Computed values

Task: estimate the HSE06-D3(BJ)//r2SCAN+rVV10 result for the reaction H2O(g) → OH* + H* (dissociative adsorption; OH goes to the In atom and H to the P atom) at two top atoms that surface each other across a trough (bare In and bare P) on clean (110)-oriented InP surface (lateral cell size 1.47 nm²) (remark: its k-points omit Γ, so the gap may be too wide).
Answer: computed gap of the thin slab with its surface states (before the step) 2.37 eV, highest occupied level of the slab (before the step, relative to vacuum) -5.83 eV, lowest unoccupied level of the slab (before the step, relative to vacuum) -3.46 eV, computed gap of the thin slab with its surface states (at the transition state) 2.36 eV and computed gap of the thin slab with its surface states (with the products adsorbed) 2.34 eV

Task: estimate the HSE06-D3(BJ)//r2SCAN+rVV10 result for the etch step (*N)2(*NH)SiBr + HF(g) + H2O(g) → (*N)2(*NH)SiF + HBr(g) + H2O(g) (HF replacing Br, with H2O as the proton's relay) on (0001)-oriented β-Si3N4 covered by NH2 and NH species at respective areal densities of 6.0 and 6.0 per nm² (1.50 nm² slab model).
Answer: computed gap of the thin slab with its surface states (before the step) 4.42 eV, highest occupied level of the slab (before the step, relative to vacuum) -5.16 eV, lowest unoccupied level of the slab (before the step, relative to vacuum) -0.74 eV, computed gap of the thin slab with its surface states (after the step, with any gaseous product gone) 4.37 eV, highest occupied level of the slab (after the step, with any gaseous product gone, relative to vacuum) -5.14 eV and lowest unoccupied level of the slab (after the step, with any gaseous product gone, relative to vacuum) -0.77 eV

Q: What does HSE06-D3(BJ)//r2SCAN+rVV10 give for the reaction O-H* + GeMe4 → O-GeMe3* + CH4 (first ligand exchange) on α-cristobalite SiO2(101) slab with 4.9 single Si–OH groups per square nanometer of surface (lateral cell size 1.63 nm²)?
A: The computed gap of the thin slab with its surface states (before the step) is 7.75 eV, the highest occupied level of the slab (before the step, relative to vacuum) is -9.20 eV, the lowest unoccupied level of the slab (before the step, relative to vacuum) is -1.45 eV, the computed gap of the thin slab with its surface states (at the transition state) is 5.76 eV, the computed gap of the thin slab with its surface states (after the step, with any gaseous product gone) is 6.80 eV and the highest occupied level of the slab (after the step, with any gaseous product gone, relative to vacuum) is -7.91 eV.

Task: estimate the HSE06-D3(BJ)//r2SCAN+rVV10 result for the etch step (*Si)(*SiH)SiF2 + HCl(g) → (*SiH)SiClF2 + *SiH (HCl breaking the Si-Si back bond; once the site has reacted with 1 HF) on Si(110), with one H on each top Si atom (1.25 nm² cell) (remark: its k-points omit Γ, so the gap may be too wide).
Answer: computed gap of the thin slab with its surface states (before the step) 2.49 eV, highest occupied level of the slab (before the step, relative to vacuum) -5.75 eV, lowest unoccupied level of the slab (before the step, relative to vacuum) -3.26 eV, computed gap of the thin slab with its surface states (at the transition state) 2.20 eV and computed gap of the thin slab with its surface states (with the products adsorbed) 2.55 eV

Q: What does HSE06-D3(BJ)//r2SCAN+rVV10 give for the etch step HF(g) → F (on 1 Ga) + H (on 1 O) (HF splitting its H-F bond, starting over Ga and O) on fluorinated β-Ga2O3(010), with 2.9 terminal F and 8.7 bridging F per nm² (1.37 nm² slab model) (remark: the surface is metastable, as it has a lower form)?
A: The computed gap of the thin slab with its surface states (before the step) is 4.51 eV, the highest occupied level of the slab (before the step, relative to vacuum) is -9.85 eV, the lowest unoccupied level of the slab (before the step, relative to vacuum) is -5.34 eV, the computed gap of the thin slab with its surface states (at the transition state) is 4.51 eV and the computed gap of the thin slab with its surface states (with the products adsorbed) is 4.48 eV.

Q: What does HSE06-D3(BJ)//r2SCAN+rVV10 give for a neutral C atom on Si's site in clean Si(001)-2×1, strained by +1.5% in its plane (lateral cell size 2.44 nm²) (remark: its k-points omit Γ, so the gap may be too wide)?
A: The computed gap of the thin slab with its surface states (with C in the third atomic layer (between the dimer rows)) is 0.67 eV, the highest occupied level of the slab (with C in the third atomic layer (between the dimer rows), relative to vacuum) is -5.35 eV, the lowest unoccupied level of the slab (with C in the third atomic layer (between the dimer rows), relative to vacuum) is -4.68 eV, the computed gap of the thin slab with its surface states (with C in the third atomic layer (under a dimer row)) is 0.73 eV, the highest occupied level of the slab (with C in the third atomic layer (under a dimer row), relative to vacuum) is -5.39 eV and the lowest unoccupied level of the slab (with C in the third atomic layer (under a dimer row), relative to vacuum) is -4.66 eV.

Q: What does r2SCAN+rVV10 give for the etch step H(g) → H (on the site's neighbour Si), with none of the surface's bonds parted (the first reaction of H• near the Si-Si back bond of (*Si)2SiH2; once the site has reacted with 1 H2) on H-covered Si0.5Ge0.5(100) surface (2×1, 1 H on each dimer atom) (at a site with one Si that starts bonded to Si at 2.35, Si at 2.36, Si at 2.39 and Ge at 2.41 Å, 1.22 nm² cell) (remark: its k-points omit Γ, so the gap may be too wide; one random arrangement of the alloy)?
A: The computed gap of the thin slab with its surface states (before the step) is 1.76 eV and the computed gap of the thin slab with its surface states (with the products adsorbed) is 0.50 eV.

Q: What does HSE06-D3(BJ)//r2SCAN+rVV10 give for the etch step *TiF2 + HCl(g) → *TiF2-Cl + H (on 1 F) (HCl splitting its H-Cl bond) on fluorinated anatase TiO2(101), with 5.2 terminal F and 5.2 bridging F per nm² (1.16 nm² cell)?
A: The computed gap of the thin slab with its surface states (before the step) is 4.07 eV, the highest occupied level of the slab (before the step, relative to vacuum) is -10.55 eV, the lowest unoccupied level of the slab (before the step, relative to vacuum) is -6.48 eV and the computed gap of the thin slab with its surface states (at the transition state) is 3.66 eV.

Task: estimate the HSE06-D3(BJ)//r2SCAN+rVV10 result for the etch step (*Ge)GeF3 + HF(g) → *GeH + GeF4(g) (HF breaking the last Ge-Ge back bond; once the site has reacted with 2 HF) on Ge(100)(2×1) with two H atoms per dimer (one on each Ge) (1.28 nm² slab model) (remark: its k-points omit Γ, so the gap may be too wide; may include the relief of strain in an etched pit).
Answer: computed gap of the thin slab with its surface states (after the step, with any gaseous product gone) 1.88 eV, highest occupied level of the slab (after the step, with any gaseous product gone, relative to vacuum) -5.14 eV and lowest unoccupied level of the slab (after the step, with any gaseous product gone, relative to vacuum) -3.26 eV

Q: What does HSE06-D3(BJ)//r2SCAN+rVV10 give for the etch step (*NH)(*O)SiF2 + HCl(g) → (*O)SiClF2···*NH2 (HCl adding across the Si-N back bond; once the site has reacted with 1 HF) on amorphous Si2N2O with 1.7 × 10¹⁴ NH2/cm², 3.4 × 10¹⁴ OH/cm² and 3.4 × 10¹⁴ NH/cm² (at the Si initially coordinated to two F (1.58, 1.60 Å), one O (1.62 Å) and one N (1.68 Å), 1.18 nm² surface cell) (remark: one patch of a glass that a learned potential made; one site of one small amorphous model; other bonds change too; the saddle covers only a later part of the step; the surface is metastable, as it has a lower form)?
A: The computed gap of the thin slab with its surface states (at the transition state) is 5.16 eV.

Task: estimate the HSE06-D3(BJ)//r2SCAN+rVV10 result for the etch step *GeF2 + HF(g) → *GeF2-F + H (on 1 O) (HF splitting its H-F bond) on fluorinated rutile GeO2(110), with 5.6 terminal F and 5.6 bridging F per nm² (at a site with one Ge that starts bonded to O at 1.84, O at 1.84, O at 1.86, O at 1.86, F at 1.92 and F at 1.92 Å, 1.07 nm² cell) (remark: sensitive to the slab's thickness).
Answer: computed gap of the thin slab with its surface states (before the step) 4.05 eV, highest occupied level of the slab (before the step, relative to vacuum) -10.79 eV and lowest unoccupied level of the slab (before the step, relative to vacuum) -6.74 eV